First-principles data

Q: What does PET-MAD-S 1.6 (machine-learned potential) give for a sheet of Hf$_{2}$Zr$_{2}$SeS$_{3}$Te$_{4}$?
A: The E$_{mix}$ (reference: HfZrSe$_{2}$Te$_{2}$ and HfZrS$_{2}$Te$_{2}$ sheets of the same type) is 0.240 meV per atom.